Computed values

At the PBEsol level, SrIrSi [P4/nmm] shows an electron-phonon resistivity at 300 K of 27.5 μΩ cm. According to N12, Mg2Cd4TeSSe4 [C2/m] (remark: without LO-TO splitting) has a top zone-centre optical mode of 232 cm⁻¹. According to HSE06, Ag2Zn2AlGaTe6 [P1] has a unit-cell edge length a of 7.624 Å, a lattice constant b of 7.625 Å, a unit cell dimension c of 7.685 Å, a mass density of 5.523 g/cm3 and an average nearest-neighbor distance of 2.646 Å. According to PBEsol, gallium(III) arsenate [C2221, #20] has a lowest zone-center optical phonon frequency (negative if imaginary) of 64.10 cm⁻¹. At the r²SCAN level, Ti2AgIn [P4/mmm, #123] (remark: doubtful: it includes the strain energy of another functional's geometry) shows an E_form of -0.14 eV atom⁻¹. According to sX-LDA, iridium triantimonide [Im-3, #204] (-1.6% isotropic strain within the (111) plane) (remark: doubtful: the gap is so narrow that the bands may be crossed or inverted) has a calculated bandgap of 0.03 eV. According to PET-MAD-S 1.6 (machine-learned potential), Al7AsSb6 [R3m, #160] has a lowest zone-center optical phonon frequency (negative if imaginary) of 29.83 cm⁻¹, a directionally averaged lattice thermal conductivity κL at 300 K of 29.31 W/(m·K), a κ_lat ⊥ c at 300 K of 30.68 W/(m·K), a c-axis lattice thermal conductivity at 300 K of 26.56 W/(m·K) and a Tr(κL)/3 at 300 K with zero isotopic mass variance of 29.86 W/(m·K). At the HSE06 level, IrRh [P-6m2, #187] shows a lowest zone-center optical phonon frequency (negative if imaginary) of 143.0 cm⁻¹. According to r²SCAN, Mn6Bi3SeS2 [C2/m, #12] has a mean bond length at the S site for 6-fold coordination of 2.620 Å and a mean bond length at the Se site for 6-fold coordination of 2.700 Å. According to HSE06, Hg2Zn5S4Se3 [R3m, #160] has a calculated bandgap of 0.75 eV. According to rVV10, Sr2H4SeS3 [Cm] has a cell volume per atom of 22.4 A^3/atom. At the r²SCAN level, PbCdTe2 [Pmc21] shows a cell volume per atom of 40.2 A^3/atom. At the PBEsol level, MgCu2SiSe4 [Pmn21] (+1.2% uniaxial strain along [010]) shows a lowest zone-center optical phonon frequency (negative if imaginary) of 40.91 cm⁻¹. According to r²SCAN, Ca2Pd2Sn [Immm, #71] has a λe-ph of 0.313 and a mean free path of electrons at 300 K of 10.05 nm. At the HSE06 level, TaPtNi2 [I4/mmm, #139] shows a lowest zone-center optical phonon frequency (negative if imaginary) of 107.7 cm⁻¹. At the PBEsol level, ordered Mg0.5Zn0.5S [I-42d, #122] (+3% strain along the [110] axis, no transverse cell relaxation) (remark: without LO-TO splitting) shows a top zone-centre optical mode of 334 cm⁻¹. At the HSE06 level, ordered Mg0.5Zn0.5Y [P4/mmm, #123] shows a calculated bandgap of 0.00 eV. At the N12 level, ordered Sc0.5Al0.5N [P4/mmm, #123] (+0.8% isotropic strain within the (001) plane) shows a cell volume per atom of 9.8 A^3/atom. According to PBEsol, Sc2TiSiC [P4/mmm, #123] has a single-crystal elastic constant C33 of 326.0 GPa, a single-crystal elastic constant C44 of 84.29 GPa, a νH of 0.208, a longitudinal wave velocity of the polycrystalline aggregate of 8.273 km/s, a S-wave velocity of the polycrystalline material of 5.024 km/s and a ΘD (elastic) of 660.5 K. At the r²SCAN level, ZrAuAl [P63/mmc, #194] (+3% strain along the [11-20] axis, no transverse cell relaxation) (remark: without LO-TO splitting) shows a top zone-centre optical mode of 316 cm⁻¹. At the r²SCAN level, FeIr7 [Fm-3m, #225] (pressure: 15 GPa) (remark: not the ground state) shows a cell volume per atom of 13.5 A^3/atom. According to GFN1-xTB (tight binding), SnSi2Ge3 [Cm, #8] (+2% isotropic strain within the (001) plane) has a lowest zone-center optical phonon frequency (negative if imaginary) of 56.02 cm⁻¹. At the PBEsol level, Ti3NbC2N2 [P4mm, #99] shows an incompressibility of 295 GPa. According to rVV10, Ca4AgAs [P2/m, #10] has a cell volume per atom of 34.1 A^3/atom. According to optB88-vdW, WCo8 [I4/mmm, #139] has a DOS within ~0.2 eV of EF of 1.298 states/eV per atom, a spin polarisation in the vicinity of the Fermi level of -49.98 % and a largest on-site spin moment of 1.197 μ_B. According to r²SCAN+rVV10, SnPbCl2I2 [P-1, #2] has a cell volume per atom of 34.9 A^3/atom. According to r²SCAN, ordered ScTe1.75Se0.25 [Cm, #8] has an incompressibility of 54 GPa. According to r²SCAN, Fr2AgBiBr5Cl [I4mm, #107] has a calculated bandgap of 1.76 eV. At the PET-MAD-S 1.6 (machine-learned potential) level, KAuBr2 [P63/mmc, #194] shows an E_form of -1.12 eV atom⁻¹. At the PET-OMAD-S (machine-learned potential) level, calcium nitride fluoride [R-3m, #166] shows a single-crystal elastic constant C44 of 43.14 GPa, a νH of 0.192, a longitudinal wave velocity of the polycrystalline aggregate of 6.586 km/s, a S-wave velocity of the polycrystalline material of 4.066 km/s and a ΘD (elastic) of 541.5 K. At the r²SCAN level, MgYNO [Pmc21] shows an electron effective mass of 0.32 mₑ. At the DD-RSH-CAM level, ordered Mg0.75Cd0.25O [P4/mmm, #123] shows a calculated minimum vertical band gap of 5.633 eV.